[DD-PBE0] TiAuGa in F-43m, on the lattice of HfAuGa: calculated minimum vertical band gap = 0.941 eV